Computed values

Al$_4$Mg [No. 166] by MEAM (force field) -> atomic volume 17.8 Å^3/atom
MgO [No. 225], (110) surface, 9.0 Å thin film by LDA -> calculated band gap E$_g$ 2.03 eV [experiment: bulk MgO (Fm-3m): band gap = 7.7 eV (direct, optical)]
Al$_2$Ga [No. 12], (001) surface, 4.7 Å thin film by GGA-PBE -> WF 4.27 eV
Sn$_8$AuPt [No. 21] by GGA-PBEsol -> lattice parameter a 6.449 Å, unit cell dimension b 11.55 Å, c 6.498 Å, density 9.209 g/cm^3, mean distance to the closest neighbouring atom 2.799 Å, separation of the closest pair of atoms 2.788 Å
alpha-Ge$_3$N$_4$, $\mathrm{V_{N}}^{×}$ defect (site 2 of 4), 28-site supercell, μ_N at the N-rich limit by PBE+D3(BJ) (remark: doubtful: it includes the strain energy of another functional's geometry) -> formation enthalpy 2.75 eV
Mo$_2$S$_3$Se [No. 12] by PBE+D3(BJ) -> mean interlayer distance 6.140 Å
Ga3Al2BP6 [Cm] by GGA-PBE -> B$_0$ 88 GPa
CoRu [No. 166] by GGA-PBEsol (remark: not the ground state) -> lattice parameter a 2.581 Å, c 12.38 Å, density 11.16 g/cm^3, mean distance to the closest neighbouring atom 2.545 Å, separation of the closest pair of atoms 2.545 Å
CdZnHg$_3$SeTe$_4$ [No. 8] by r²SCAN -> mean interatomic distance between zinc and its 4 nearest neighbouring atoms 2.663 Å, mean interatomic distance between cadmium and its 4 nearest neighbouring atoms 2.762 Å
TiZrN$_2$ [No. 187], (11-20) surface, 4.6 Å thin film by LDA -> WF 3.71 eV
Al2PAs [Pmn21] by PET-OMat-S (machine-learned potential) -> atomic volume 22.1 Å^3/atom
Pb$_3$CdS$_2$Se$_2$ [No. 139] by GGA-PBEsol -> Debye temperature Θ$_D$ from the average sound velocity 217.9 K